First-principles data

Q: What does r²SCAN+rVV10 give for Al4BaF4O16Sr11 (P422)?
A: The ρ_calc is 5.03 g/cc, the formation energy with respect to competing phases is 1 meV per atom and the cohesion energy is 5.86 eV atom⁻¹.

Q: What does r²SCAN+U+rVV10 with the gap of HSE06, with independent particles give for Ba2S3 (I41md) (gap: HSE06, wavelength: 193, period: 100, width: 30, height: 225)?
A: The thin-film refractive index (n) at λ = 193 nm is 2.79 and the optical constant k of the film at 193 nm is 1.33.

Q: What does r2SCAN give for the (001) surface of La2Zr2O5Se2 (I4/mmm)?
A: The E_vac − E_VBM is 6.40 eV.

Task: estimate the r2SCAN result for AsP3Sn2Zn2 (C2).
Answer: largest eigenvalue of κ_lat (r2SCAN, phonon BTE, T = 300 K) 27.11 W/(m K)

Q: What does r²SCAN0 give for Sr2Hf7O16 (R-3) (remark: without LO-TO splitting)?
A: The highest phonon wavenumber at q = 0 (without LO–TO splitting) is 811 cm-1.

Task: estimate the r2SCAN result for IrO6W (P21/c).
Answer: difference in reflectivity between polarization directions at a wavelength of 633 nm 13 points, mean imaginary relative permittivity ε″ due to interband transitions in the 800–2500 nm range 23.8, spectrally averaged (700–1350 nm) volume-normalised absorption of a small nanosphere in water 18.7 μm² per μm³ and spectrally averaged (400–700 nm) volume-normalised absorption of a small nanosphere in water 19.0 μm² per μm³

Q: What does r2SCAN give for the (211) surface of Nb4Ni4Si7 (I4/mmm) (no spin)?
A: The electron work function is 4.57 eV.

Task: estimate the r²SCAN+rVV10 result for AgRuSn4 (I4/mcm).
Answer: volume per atom 21.1 Å³ per atom

Task: estimate the HSE06, with r²SCAN's spin-orbit correction result for Ba4Hf3O10 (I4/mmm).
Answer: calculated bandgap of the photodiode absorber 5.15 eV

Q: What does r²SCAN+U give for CoMg2O8Ta2 (C2/c)?
A: The volume per atom is 11.1 Å³ per atom.

Task: estimate the r2SCAN result for HfIr3 (Pm-3m).
Answer: magnetic moment per atom 0.00 μ_B/atom

Task: estimate the r²SCAN, harmonic result for Sr2In2O5 (Pbcm).
Answer: lowest Γ-point optical phonon frequency (r2SCAN, negative if imaginary) -20 cm-1, r2SCAN maximum zone-center phonon frequency without the nonanalytic correction 605 cm-1, lowest cell-doubling phonon frequency (r2SCAN, negative if imaginary) -19 cm-1, frequency of the most unstable phonon mode from r2SCAN (negative, or 0 if all modes are stable) -20 cm-1 and ω_max (r2SCAN) 624 cm-1

Q: What does r2SCAN give for HfN5Sc4 (R-3m)?
A: The r.m.s. velocity on the Fermi surface is 7.57 10⁵ m/s, the ωp,a is 4.51 eV, the ωp (E ∥ b) is 4.51 eV and the ωp,c is 3.43 eV.

Q: What does an optimally tuned hybrid with spin-orbit coupling give for calcite-type CCdO3?
A: The calculated E_gap is 6.23 eV.

Q: What does r²SCAN+rVV10 give for BeTe2Zn (P-4m2)?
A: The κ_lat along the a axis at 300 K from the phonon Boltzmann equation in r2SCAN is 22.62 W/(m K), the lattice thermal conductivity along the b axis at 300 K (BTE, r2SCAN) is 22.62 W/(m K), the phonon thermal conductivity along the c axis at 300 K from r2SCAN Boltzmann transport calculations is 18.85 W/(m K), the phonon mean-free-path at a normalised accumulated thermal conductivity of 0.5 at 300 K (Peierls–Boltzmann equation, r²SCAN) is 119.4 nm, the lattice contribution to the thermal conductivity at 300 K (directional average, single isotope per element, r2SCAN + BTE) is 23.38 W/(m K) and the τ_4ph⁻¹/τ_tot⁻¹ for heat-carrying modes (r2SCAN-BTE, T = 300 K) is 11.7 %.

Q: What does AMSET without the carriers' screening of phonons (r²SCAN's bands fitted to HSE06's, with spin-orbit coupling) give for AgAl2CuS4 (I-4) (temperature: 600, bands: hse06, carriers: holes, doping: 19)?
A: The hole mobility at 600 K (AMSET) is 2 cm2/V·s, the AMSET-calculated p-type mobility at 600 K along the axis with the second-highest mobility is 2 cm2/V·s, the relative contribution of polar optical phonons to hole scattering in the pure crystal at 600 K is 96 %, the 1/τ_POP (holes, pure crystal, 600 K) is 254.3 per ps, the AMSET-calculated mobility at 600 K for a hole concentration of 10¹⁹ cm⁻³ is 2 cm2/V·s and the electrical conductivity σ computed with AMSET for 10¹⁹ cm⁻³ hole doping at 600 K is 3 S/cm.

Q: What does r2SCAN give for spinel CoCr2O4 (Fd-3m)?
A: The rigidity modulus is 83 GPa and the E-modulus is 218 GPa.

Task: estimate the r2SCAN result for AgPd2 (Immm).
Answer: rigidity modulus 51 GPa and E-modulus 138 GPa

Q: What does vdW-DF3-opt2 give for NbSe5 (Cmcm)?
A: The ρ_calc is 5.50 g/cc, the formation energy with respect to competing phases is 49 meV per atom and the D(EF) is 0.28 per eV per atom.

Task: estimate the HSE06 result for Y2O2Se (P-3m1).
Answer: formation energy from the elements -3.29 eV atom⁻¹

Task: estimate the r2SCAN result for ClCuO2Sr2 (R-3m).
Answer: κ_lat along the a axis at 300 K from the phonon Boltzmann equation in r2SCAN 4.88 W/(m K), lattice thermal conductivity along the b axis at 300 K (BTE, r2SCAN) 4.88 W/(m K), phonon thermal conductivity along the c axis at 300 K from r2SCAN Boltzmann transport calculations 3.97 W/(m K), phonon mean-free-path at a normalised accumulated thermal conductivity of 0.5 at 300 K (Peierls–Boltzmann equation, r²SCAN) 17.6 nm, lattice contribution to the thermal conductivity at 300 K (directional average, single isotope per element, r2SCAN + BTE) 4.62 W/(m K) and τ_4ph⁻¹/τ_tot⁻¹ for heat-carrying modes (r2SCAN-BTE, T = 300 K) 13.0 %

Task: estimate the r²SCAN+rVV10 result for As2Cd3O8 (P21/c).
Answer: calculated E_gap 2.23 eV

Q: What does HSE06+D3 give for As2S3 (P21/c)?
A: The formation energy from the elements is -0.15 eV atom⁻¹.
Measurements on As2S3 (P21/c) find a formation enthalpy of -85.8 kJ/mol (α, orpiment, 298.15 K).

Task: estimate the DD-r²SCANH with spin-orbit coupling result for Br4Ca (P-1).
Answer: calculated E_gap 3.66 eV

Task: estimate the AMSET without the carriers' screening of phonons (r²SCAN's bands fitted to HSE06's, with spin-orbit coupling) result for GaLaTe2 (P21/m).
Answer: polar optical phonon (POP) fraction of intrinsic electron scattering at 900 K 94 %, best-to-worst-axis S²σ ratio at 900 K from AMSET, at the electron concentration that maximizes the best-axis S²σ 5.1, peak n-type thermoelectric power factor S²σ at 900 K along the most favorable axis, from AMSET 39.4 μW/(cm K²), electrical conductivity at an electron concentration of 10¹⁹ cm⁻³ and 900 K (AMSET) 16 S/cm and μe (n = 10¹⁹ cm⁻³, 900 K, AMSET) 10 cm2/V·s

Task: estimate the r2SCAN result for Sr3Si9B36C (R3m).
Answer: compression modulus 164 GPa

Task: estimate the HSE06 result for CdO5Si2 (Pbam).
Answer: lattice contribution to the thermal conductivity at 300 K, maximum over all directions (Boltzmann transport, HSE06) 9.66 W/(m K)

Q: What does r2SCAN give for KO8Ta3 (P21/c)?
A: The ε_elec from r2SCAN is 4.45.

Task: estimate the r2SCAN result for InY (Cmcm).
Answer: formation energy from the elements -0.62 eV atom⁻¹

Q: What does r²SCAN, from the Fermi surface give for Ti6Si2B (P-62m)?
A: The average Drude plasma frequency is 2.99 eV.

Q: What does HSE06 give for STeZn2 (R3m)?
A: The calculated direct gap Eg^dir is 1.29 eV.

Task: estimate the TASK result for BaCeN2 (P63/mmc).
Answer: calculated E_gap 1.36 eV